First-principles data

IrO2 in P42/mnm, rutile-type structure, in tension along [100], other stresses relaxed
functional: r2SCAN
remark: run without spin, though a magnetic state lies lower at the highest stress
length of the most stretched Ir–O bond at 27.5% tensile strain: 2.126 Å
length of the most stretched Ir–O bond at 30% tensile strain: 2.162 Å
length of the most stretched Ir–O bond at 32.5% tensile strain: 2.207 Å
length of the most stretched Ir–O bond at 35% tensile strain: 2.250 Å
length of the most stretched Ir–O bond at 37.5% tensile strain: 2.306 Å